N12 gives a neutral Se interstitial in ordered Mg0.125Zn0.875S0.5Se0.5 [P1] (32-atom simulation cell) a computed largest spacing between adjacent energy levels near the Fermi level of 1.399 eV and a computed HOMO-LUMO gap of 1.399 eV.